ZrCuAl2 in C2/m / r2SCAN meta-GGA / cell length a 9.149 Å / unit cell dimension b 5.285 Å / lattice constant c 8.513 Å